crystal & symmetry & functional & shear modulus [GPa] & Young's modulus [GPa] & Poisson ratio & density [g/cm³] & hydrostatic bulk modulus [GPa] & universal anisotropy index \\
\hline
Sc2CrVO6 & R3 & r²SCAN+U & 76.3 & 204 & 0.33 & 4.48 & 201 & 0.17 \\
Ca2PtRhO6 & C2/m & r2SCAN & 79.1 & 206 & 0.30 & 7.00 & 171 & 0.62 \\